DFT results

Calculations on AuCoMn2(110) (P4/mmm, tetragonal) (4.2 Å thick film) with DFT-PBEsol (remark: not the ground state; doubtful: differences from other cells or methods may come from unequal k-meshes, smearings or other settings) yield a largest atomic spin magnetic moment of 3.447 μ_B.

Calculations on ordered Sc0.75Al0.25N(010) (C2/m, monoclinic) (7.7 Å thick film) with DFT-r2SCAN yield an ionization potential of 3.56 eV.